Calculated properties

When the As_Te defect in antiperovskite Na3TeH (1 in 8) is calculated with HSE (remark: doubtful: the k-mesh, or the interpolation on it, may be too coarse), the theoretical widest band gap in the vicinity of the Fermi level is 1.757 eV and the largest atomic spin magnetic moment is 0.319 μB.
We ran HISS on the Au_Mn defect in monoclinic H2MnP2O7 [C2/c] (1 in 4) and found that its theoretical widest band gap in the vicinity of the Fermi level is 4.754 eV, its theoretical energy of the lowest unoccupied state relative to the highest occupied state is 0.291 eV, its net spin magnetization integrated over the cell is 14 μB and its largest atomic spin magnetic moment is 4.450 μB.
When a neutral O interstitial in HfSn3O8 [Cm] (36-atom cell) is calculated with GGA-PBEsol, the theoretical widest band gap in the vicinity of the Fermi level is 2.238 eV and the theoretical energy of the lowest unoccupied state relative to the highest occupied state is 2.238 eV.
When Pd substituting for Zn in ZnGeO3 [Pnma] (1 in 8) is calculated with PBE0, the theoretical widest band gap in the vicinity of the Fermi level is 3.432 eV, the theoretical energy of the lowest unoccupied state relative to the highest occupied state is 3.432 eV, the net spin magnetization integrated over the cell is 2 μB and the largest atomic spin magnetic moment is 1.373 μB.
When a neutral He interstitial in Ba2ZrS2Te2 [I4/mmm] (35-atom cell) is calculated with MS1, the theoretical widest band gap in the vicinity of the Fermi level is 0.273 eV and the theoretical energy of the lowest unoccupied state relative to the highest occupied state is 0.273 eV.
When the Nb_Si defect in thortveitite-type In2Si2O7 (25% Nb) is calculated with HSE (remark: doubtful: the result may have an error that comes from the set-up or the analysis), the theoretical widest band gap in the vicinity of the Fermi level is 3.341 eV and the theoretical energy of the lowest unoccupied state relative to the highest occupied state is 0.780 eV.
We ran HSEsol+SOC on the Bi_Cu defect in orthorhombic Cu2HgSiSe4 [Pmn21] (1 in 8) and found that its theoretical widest band gap in the vicinity of the Fermi level is 0.610 eV and its theoretical energy of the lowest unoccupied state relative to the highest occupied state is 0.379 eV.
When the neutral V_Fr defect in cubic Fr2AgSbCl6 [Fm-3m] (30-atom cell) is calculated with r²SCAN, the theoretical widest band gap in the vicinity of the Fermi level is 1.726 eV and the theoretical energy of the lowest unoccupied state relative to the highest occupied state is 0.000 eV.